First-principles data

Hf4CoGa3 (Pmm2, No. 25) was studied in DFT (PBEsol), where its volume equals 17.4 Å³ per atom.

Within hybrid DFT (HSE06), Fr2KScCl6 (Fm-3m, No. 225) is found to have a formation energy of -2.22 eV per atom.

LaCuNiGe2 (I-4m2, No. 119) was studied in DFT (PBEsol), where its volume equals 17.2 Å³ per atom.

Within hybrid DFT (HSE06), CsRb2MnO4 (I-42m, No. 121) is found to have a lattice constant a of 6.733 Å, a lattice constant c of 7.712 Å, a density of 4.016 g/cm³, a mean distance to the nearest neighbour of 2.144 Å, a shortest distance from Cs to its first shell of neighbours of 3.208 Å and a longest distance from Cs to its first shell of neighbours of 3.880 Å.

BiSbSe3 (C2/m, No. 12) was studied in SCAN, where its hole mass (harmonic mean over directions) equals 0.501 m_e.

Within MACE-MPA-0 (machine-learned potential), BaGe7P12 (R-3, No. 148) ((0001) biaxial strain, ε = +1%) is found to have an energy relative to the unstrained cell of 1.409 meV/atom and a mean in-plane stress, positive in tension of 1.011 GPa.

Mg2SSe (I-42d, No. 122) was studied in vdW-DF2, where its shear modulus (Hill average) equals 20.26 GPa, its Young's modulus (Hill average) equals 53.31 GPa, its elastic constant C11 equals 63.68 GPa, its elastic constant C12 equals 40.48 GPa and its elastic constant C13 equals 40.57 GPa.

Within BEEF-vdW, LN-type ZnSnO3 (remark: doubtful) is found to have a hole mass (harmonic mean over directions) of 2.841 m_e.